First-principles data

HSE06 hybrid DFT gives C on Si's site near the interface of nitrided SiO2 on the polar faces of 4H-SiC (1.1 Å into the 4H-SiC from interface 2, the C face, (000-1), of 4H-SiC against nitrided SiO2, at a site bonded to 2 C + 2 N) (remark: one site in one model; includes a wider rearrangement of the stack; its rebonding leaves an atom further out short of a bond; not converged with the cell's size; this method missed its lab check) a fixed-geometry +1 → +2 level above the valence-band edge of 4H-SiC of 0.13 eV, an E(q = +2, geometry of q = +1) − E(q = +2, relaxed geometry) of 0.74 eV and a ΔQ (+2/+1) of 1.7 amu^½ Å.